- Au2HfS3 (Cc): PET-OMat-S (machine-learned potential) bulk elastic modulus 6 GPa
- ordered In0.5Ga0.5N (P-4m2), uniaxially strained by +1% along [110]: PBE+D4 E_strained − E_unstrained 0.432 meV/atom, uniaxial stress σ (positive in tension) 1.131 GPa
- Ba4SrZr5O15 (Cmmm): r2SCAN meta-GGA electron effective mass 0.52 mₑ
- RuNiCu (P3m1): DFT (PBEsol) mean density of states in a window of roughly ±0.2 eV centred on EF 1.187 states/eV per atom, mean Fermi speed 2.977 10⁵ m/s
- Ru4Ge3Si (R3): LAK theoretical lowest direct bandgap 0.354 eV
- LaAlTa2S8 (Cm), ε_biax = -3% in the (001) plane: DFT (PBE) average volume per atom 23.4 A^3/atom
- CoAl7 (Cmmm): EAM (force field) lowest zone-center optical phonon frequency (negative if imaginary) 116.7 cm⁻¹
- PbSnS2, sheet: WC (remark: doubtful) valence band maximum below the vacuum level 4.83 eV